Computed values

carbon (C), sheet, +1% uniaxial strain in its plane, at right angles to a shortest lattice vector, other dimensions held by AIREBO (force field) => energy relative to the unstrained cell 2.578 meV/atom, uniaxial stress, positive in tension 3.281 N/m
NbSn2S3Se3 (P3m1, #156), -4.5% biaxial strain in the (0001) plane by PBE+D3(BJ) => lattice constant a 3.460 Å, lattice constant c 18.19 Å, density 5.842 g/cm³, mean distance to the nearest neighbour 2.565 Å, shortest distance from Sn to its first shell of neighbours 2.530 Å, longest distance from Sn to its first shell of neighbours 2.629 Å
ordered HgS0.5Se0.5 (P4/nmm, #129) by SevenNet-l3i5 (machine-learned potential) (remark: without LO-TO splitting) => top optical phonon 230 cm⁻¹
TmTa4Mn8 (I4/mmm) by DFT-PBE => volume 14.5 Å³ per atom